Calculated properties

According to HSE06, Rb$_3$SbF$_6$ (R3) (+2% biaxial strain parallel to (0001)) has a volume per atom of 21.9 A^3/atom. According to PET-OMAD-S (machine-learned potential), Sn$_2$Pb$_2$SeTe$_3$ (Cmmm) has an E$_{form}$ of -0.35 eV atom⁻¹. According to r2SCAN, VSnO$_4$ (Pmc2$_1$) has a mass per unit volume of 5.359 g cm⁻³, a mean nearest-neighbour (NN) spacing of 1.941 Å, an a of 3.072 Å, a unit-cell parameter b of 4.913 Å, a lattice parameter c of 9.593 Å and an avg. NN distance at the Sn site (6 neighbors) of 2.059 Å. At the HSE06 level, La$_8$Sb$_3$As$_2$S$_3$ (C2/m) ([001] axis strained uniaxially by +0.5%) shows a near-Fermi-level density of states (DOS, window half-width ≈ 0.4 eV) of 0.301 states/eV per atom, an E$_{strained}$ − E$_{unstrained}$ of 0.198 meV atom⁻¹ and a uniaxial stress (+ tensile, − compressive) of 0.425 GPa.